r²SCAN with a full core hole gives an O atom (neighbours Ga at 1.86 Å (which has 4 O), Ga at 1.90 Å (4 O), Zn at 2.10 Å (4 O)) in InGaZnO₄ quenched into the amorphous state at 270 K ps⁻¹ (non-defective cell, melt-quench realization 8, spectrum broadened by 1 eV, photon energies calibrated using the experimental ZnO peak) (remark: such values missed their lab check; a learned potential made the glass) a rising-edge energy at 0.25 Mb in the O K-edge absorption spectrum of 532.50 eV, an O K-edge XAS intensity-weighted average energy (IWAE, 528–548 eV) of 538.42 eV, a photon energy of the 1st of 2 absorption maxima at the oxygen K edge of 534.7 eV and an O K-edge XAS peak position (peak 2 of 2) of 537.9 eV.